First-principles data

Q: What does LAK on r2SCAN geometries give for an O atom (bonded to 1 In and 2 Zn; to 1 In and 3 Zn without the defect; 3.02 Å from the defect) at interstitial H (charge +1; as a hydroxyl; nearest metals Zn at 2.4 Å, Zn at 2.4 Å, Zn at 2.5 Å, Zn at 2.7 Å and In at 2.7 Å) in a-InGaZnO (In:Ga:Zn = 1:1:4) (remark: such values missed their lab check; a learned potential made the glass; the sign means little, as η is near 1)?
A: The ¹⁷O C_Q is 2.61 MHz.

Task: estimate the HSE06 + one-dimensional multiphonon theory result for the O vacancy complexed with a N-for-O substitution in monoclinic Ga$_{2}$O$_{3}$ (on the O site with 3 Ga neighbours at a mean 1.91 Å and the O site with 4 Ga neighbours at a mean 2.01 Å, net spin 1 μB at charge 0 and 0 μB at charge -1, in a metastable form at charge -1) (remark: one charge is never the lowest (negative U); the host also self-traps holes; other routes probably dominate; such values missed their lab check badly, and real capture can be far faster).
Answer: hole trapping cross-section at room temperature, direct multiphonon mechanism, trap charge -1 before capture 1.7e-22 cm², hole trapping cross-section at 150 K, direct multiphonon mechanism, trap charge -1 before capture 7.3e-24 cm², hole trapping cross-section at 450 K, direct multiphonon mechanism, trap charge -1 before capture 3.8e-21 cm², hole trapping coefficient at room temperature via direct multiphonon emission, trap charge state -1 prior to capture 1e-15 cm³/s and thermal activation energy of σ$_{p}$ near 300 K, hole capture by the defect in charge state -1 0.17 eV

Task: estimate the PW6B95-D3(BJ)//ωB97X-D3(BJ) result for the gas-phase oxidative addition MoI4 + Si2H6 → Mo(SiH3)2I4 (remark: the same calculation in ωB97M-V missed its lab check on transition metals' reaction enthalpies; a species has a lower, rearranged form).
Answer: ΔH of reaction at 298 K 80.6 kJ/mol

Task: estimate the ωB97M-V//ωB97X-D3(BJ) result for the gas-phase dissociation Ti(OMe)4(NHMe2)⁻ → Ti(OMe)3(NHMe2)⁻ + OCH3 (remark: not checked against measurements; a ground state's spin is unsure; spin-contaminated).
Answer: 0 K dissociation energy 4.61 eV